compound	symmetry	case	functional	remark	result
corundum-type Ga2O3	-	Al_Ga center	hybrid DFT (HSE06)	-	lowest stable charge state q 0.00 e
model of the native oxide film on cobalt, wurtzite CoO(0001) with bridging OH at a surface density of 5.7 nm⁻²	-	(cyclopentadienyl)trimethoxohafnium adsorbed, A = 1.40 nm² per cell	HSE06-D3(BJ)//r2SCAN+rVV10	not checked against measurements; includes a rearrangement of the surface	adsorption energy of the intact molecule, negative when bound -2.04 eV
amorphous In-Zn oxide (In:Zn = 1:1)	-	O atom (bonded to 3 In and 1 Zn at 2.00 to 2.25 Å), defect-free, quenched sample 2	r2SCAN with semicore states	such values missed their lab check; a learned potential made the glass	¹⁷O quadrupolar coupling constant C_Q 2.37 MHz
amorphous In2O3	-	O atom (neighbours In at 2.07 Å (which has 5 O), In at 2.08 Å (6 O), In at 2.09 Å (5 O)), non-defective cell, melt-quench realization 2, spectrum broadened by 1 eV, photon energies calibrated using the experimental ZnO peak	r2SCAN with half a core hole	such values missed their lab check; a learned potential made the glass	onset energy of the oxygen K-edge NEXAFS spectrum at the 0.25 Mb level 531.29 eV; center of mass of the O K-edge XAS spectrum between 528 and 548 eV 538.62 eV; position of the 1st of 2 absorption peaks at the O K edge 533.0 eV; O K-edge photoabsorption peak location (no. 2 of 2) 538.7 eV
pristine MgO(100) surface	-	reaction Mg* + CF3COOH(g) → Mg(CF3COO)* + H* (on O) at a top Mg atom (originally bonded to 5 O), surface area of 1.41 nm² per cell	r2SCAN+rVV10	not checked against measurements	ΔE_rxn for the ligand-uptake step -2.06 eV
gaseous Sn(SH)3⁻	-	singlet, anion of: tris(sulfanyl)tin	ωB97X-D3(BJ)	-	charge on the Sn atom from Hirshfeld population analysis (HPA) 0.04 e; Hirshfeld charge per sulfanyl ligand -0.36 e
SiF3I adspecies on the Si-terminated (011) surface of IrSi (cell axes b < a < c)	-	-	detailed balance with unit sticking on optB88-vdW//rev-vdW-DF2	the same calculation in rev-vdW-DF2 missed its lab check on binding energies	base-10 logarithm of the desorption rate constant in s⁻¹ at 200 °C 11.4; base-10 logarithm of the desorption rate constant in s⁻¹ at 300 °C 12.1; base-10 logarithm of the desorption rate constant in s⁻¹ at 400 °C 12.6
amorphous MoO3 surface bearing 4.1 OH groups per square nanometer, a model of the native oxide on Mo metal	-	reaction O-H* + SiMe3(NMe2) → O-SiMe3* + HNMe2 (SiMe3(NMe2) = (dimethylamino)trimethylsilane), A = 1.46 nm² per cell	ωB97M-V//r2SCAN+rVV10	not checked against measurements; one patch of a glass that a learned potential made	reaction energy including product desorption, relative to the separated reactants -1.05 eV
NiSi2	#225	Ni_Si-V_Si pair	DFT (r2SCAN)	not checked against measurements	migration volume ΔV_m 4.1 Å^3; Vineyard attempt frequency 4.8 THz; magnitude of the imaginary frequency at the saddle point 3.9 THz
[WO(H2PO4)2(OH)2(H2O)] (solvent: water)	-	distorted octahedral, singlet, ligand bound by 2 phosphoryl O, protonated at phosphoryl O ×4; ligand, in any protonation state: phosphate	B3LYP-D4/C-PCM with no outer waters	-	bond length r(O-H) at the H bearing the most positive charge 0.973 angstrom; vibrational ZPE 349.6 kJ/mol; ligancy of W 6
the gas-phase reaction [BMe2(OAc)]2 → 2 BMe2(OAc)	-	-	PBE0-D3(BJ)	not checked against measurements	enthalpy of dissociation at 298 K 58.1 kJ/mol; entropy change of the reaction at 298 K and 1 bar 201 J/(mol K)
H atom transfer from adsorbed CH2OH to the Si-terminated TaSi2(10-12) surface, leaving HCHO*	-	-	optB88-vdW//rev-vdW-DF2	not checked against measurements; the surface itself rearranges	ΔE of reaction with adsorbates at infinite separation -0.68 eV
the reaction C2H4* → 2 CH2* on Si-terminated NbSi2(10-12)	-	-	rev-vdW-DF2	this method missed its lab check	E_a from the adsorbed reactant 0.95 eV; apparent activation barrier, referenced to the gas-phase reactant -0.21 eV
the reaction CO* → C* + O* on Al/Rh-terminated RhAl(110)	-	-	RPBE//rev-vdW-DF2	not checked against measurements	ΔE of reaction with adsorbates at infinite separation 1.98 eV
initially bare Ni(100), after adsorbing 4.2 S per nm²	-	reaction 1/2 S2(g) → S(surface), 0.96 nm² cell	rev-vdW-DF2//r2SCAN+rVV10	r2SCAN+rVV10 missed its lab check; its electronic state is in doubt	mean reaction energy between zero coverage and this coverage -3.55 eV; average reaction energy from 1.0 per nm² to this coverage -3.54 eV
methylated a-SiO2 representing SiOCH, with surface densities of 2.8 nm⁻² for Si-CH3 and 1.4 nm⁻² for OH	-	reaction C5H10F3OSi* + H* → C5H11F3OSi at a full inhibitor layer of (dimethylamino)dimethyl(3,3,3-trifluoropropyl)silane (bound by SiMe2(C2H4CF3)(NMe2) + H* → SiC5H10F3* + C2H7N; 0.7 per nm²), A = 1.45 nm² per cell	rev-vdW-DF2//r2SCAN+rVV10	r2SCAN+rVV10 missed its lab check on layers' densities and losses; a higher saddle may lie on the way; from a constrained structure, not a true saddle; one patch of a glass that a learned potential made; the saddle may be that of another motion; the slab may have a lower form	energy barrier 5.66 eV
silicon (100)-(2×1) surface in which every dimer carries one OH group and one hydrogen atom (OH always on the same side of the row)	-	reaction Si-H* + aniline → Si-NHPh* + H2, A = 1.18 nm², P = 10 Pa	transition-state theory on HSE06-D3(BJ)//r2SCAN+rVV10	r2SCAN+rVV10 missed its lab check on sticking probabilities; with estimated vibrations	lg(k/s⁻¹) for the reaction starting from the adsorbed state, 250 °C -4.3
H loss from adsorbed Mo(C6H6)(NH3) to give Mo(C6H6)(NH2)* and H* on β-Mo2N(001) with Mo/N termination	-	-	harmonic transition-state theory on rev-vdW-DF2	this method missed its lab check on barriers; close to its periodic image, so may depend on the cell's size	log10 of the forward rate coefficient in s⁻¹ at 200 °C 4.4; log10 of the forward rate coefficient in s⁻¹ at 300 °C 5.7; log10 of the forward rate coefficient in s⁻¹ at 400 °C 6.7
aqueous reaction with reactants H2O and SiH2(OH)(PH2) and products SiH2(OH)2 and PH3	-	undissociated solutes at 1 mol L⁻¹ in pure water, no explicit solvent molecules	r2SCAN-D4/SMD//B3LYP-D4	checked against only a few measurements	reaction free energy at 25 °C -83.2 kJ/mol
W	#229	Pd_W center	RPBE + defect scattering theory	-	specific residual resistivity (dilute limit) 9.39 μΩ cm per at.%
the gas-phase dissociative ionization e⁻ + RhCl(CO)3 → RhCl(CO)2⁺ + CO + 2 e⁻	-	-	PBE0-D3(BJ)//ωB97X-D3(BJ)	not checked against measurements	thermodynamic threshold energy at 0 K 10.70 eV
Si_C near the 4H-SiC(11-20)/SiO2 interface	-	0.3 Å into the 4H-SiC from interface 2, at a site bonded to 1 O + 3 Si	HISS	one site in one model; one charge is only metastable; includes a wider rearrangement of the stack; the same calculation in HSE06 missed its lab check	thermodynamic charge-state transition energy (0/-2) measured from the valence band top of 4H-SiC 3.77 eV
pristine Cu(111)	-	C atom (in CH3Zn; bonded to 3 H and Zn) of reacted ZnMe2 (split into CH3Zn (on Cu) and CH3 (on Cu)), adsorbed at a surface density of 1.14 × 10¹⁴ per cm²	RPBE ΔSCF on r2SCAN+rVV10 geometries	its lab check passed, but had no case like this; other products may be lower; the hole is probably overscreened in this small cell	C 1s BE (vs. E_F, one-point calibration to experiment) 283.24 eV
OH-terminated α-Al2O3(0001) with 15.3 bridging OH nm⁻²	-	band of the O-H stretch of hydrogen-bonded OH bonded to two Al (one mode per cell) at the reacting site before the step O-H* + SiMe3(NMe2) → O-SiMe3* + HNMe2, in-plane cell area of 1.4 nm²	rev-vdW-DF2	such values missed their lab check in r2SCAN+rVV10	harmonic frequency 3429 cm⁻¹